First-principles data

Q: What does PBE give for ordered MnSe₀.₅Te₀.₅ (P4/mmm, no. 123) (remark: not the ground state)?
A: The volumetric mass density is 6.007 g/cc, the avg. NN distance rNN is 2.789 angstrom, the lattice parameter along the a axis is 3.960 angstrom, the cell parameter along the c axis is 5.578 angstrom and the mean Mn-site bond distance (CN = 5) is 2.796 angstrom.